{"formula": "Ba2Sr2MoRuO8", "sg": "Amm2", "case": "neutral Ba vacancy (site 1 of 2), 28-atom cell, from the pure elements", "xc": "DFT (LDA)", "remark": "doubtful: it includes the strain energy of another functional's geometry", "formation energy [eV]": 5.43}
{"formula": "alpha-Li₃BN₂", "case": "Si_B defect, 1 in every 4 substituted", "xc": "vdW-DF", "calculated gap between filled and empty levels [eV]": 0.260}
{"formula": "HfZrO₄", "sg": "P2/c, no. 13", "case": "(001) face, d_slab = 5.3 Å", "xc": "RPBE", "calculated smallest direct gap [eV]": 3.763}
{"formula": "Hf2TiS6", "sg": "C2/m", "case": "sheet, 1 layer", "xc": "rev-vdW-DF2", "electron affinity [eV]": 5.76}
{"formula": "strontianite (SrCO3)", "sg": "Pnma", "case": "(010) surface, 10.3 Å film", "xc": "DFT (LDA)", "ionization potential [eV]": 6.31}
{"formula": "GeSiO₄", "sg": "Pmn2₁, no. 31", "case": "neutral V_Ge defect, 48-atom host supercell", "xc": "DFT-PBEsol", "remark": "doubtful: the moment doesn't fit the electron count, so bands are partly filled on this k-mesh", "net spin moment of the cell [μB]": 2.726, "largest spin moment on one atom [μB]": 0.341}
{"formula": "FeLiSSe", "sg": "P3m1, no. 156", "case": "(11-20) face, d_slab = 3.5 Å", "xc": "DFT-PBEsol", "remark": "doubtful", "work function [eV]": 4.70}
{"formula": "GaAs", "case": "(110) face, d_slab = 16.0 Å", "xc": "DFT (LDA)", "electron affinity [eV]": 4.33, "observed": "electron affinity = 4.07 eV (single crystal, (110) face, photoelectric threshold minus gap)"}
{"formula": "GaIn₂Sb₃", "sg": "P3m1, no. 156", "xc": "AM05", "bulk modulus [GPa]": 43}
{"formula": "Ga₂AlPAs₂", "sg": "P1, no. 1", "xc": "GFN1-xTB (tight binding)", "longitudinal speed of sound in a polycrystal [km/s]": 4.280, "transverse speed of sound in a polycrystal [km/s]": 2.431, "elastic Debye temperature [K]": 283.8}
{"formula": "Zr4Ni3PdSn4", "sg": "P-43m", "xc": "DFT-PBE", "bulk modulus [GPa]": 121}
{"formula": "TiGeSb", "sg": "P4/nmm, no. 129", "case": "neutral V_Sb defect, 24 atoms per supercell, pure elements as reference", "xc": "DFT-PBEsol", "formation energy [eV]": 2.86}
{"formula": "Rh₂CaO₄", "sg": "Fd-3m, no. 227", "case": "F_O defect, 6.25% F doping", "xc": "DFT-PBE", "mean distance from the doped site to its 4 nearest neighbours [Å]": 2.421, "change in volume per atom [%]": -0.142}
{"formula": "In₃Ag₇Au₂", "sg": "Amm2, no. 38", "xc": "PET-MAD-S 1.6 (machine-learned potential)", "shear modulus (Hill average) [GPa]": 19.43, "Young's modulus (Hill average) [GPa]": 53.62, "highest zone-centre vibration of the computed cell [cm⁻¹]": 159.3, "Poisson's ratio (Hill average)": 0.380, "longitudinal speed of sound in a polycrystal [km/s]": 3.029, "transverse speed of sound in a polycrystal [km/s]": 1.333}
{"formula": "AlInCs₂Br₂Cl₄", "sg": "I4/mmm, no. 139", "xc": "SevenNet-0+D3(BJ) (machine-learned potential)", "formation energy [eV/atom]": -1.72}
{"formula": "Al₃Co₃NbTi", "sg": "R-3m, no. 166", "case": "Ni_Co defect, 1 in every 12 substituted", "xc": "PET-OMat-S (machine-learned potential)", "substitution energy [eV]": -0.26}